DFT results

Formula & Symmetry & Case & Method & Mean transverse normal strain [%] \\
\hline
trigonal ordered Ga$_{0.75}$Al$_{0.25}$N & P3m1 & ε_[0001] = -1.6%, uniaxial & r²SCAN & 0.326 \\
tetragonal Cd$_{2}$Hg$_{2}$ZnSe$_{5}$ & I-4m2 & ε_[001] = +1%, uniaxial & HSE & -0.417 \\
tetragonal dimolybdenum boride & I4/mcm & ε_[001] = +1%, uniaxial & r²SCAN & -0.300 \\
trigonal MgPb$_{3}$Sn$_{2}$Se$_{6}$ & P3m1 & ε_[11-20] = +1%, uniaxial & r²SCAN & -0.316 \\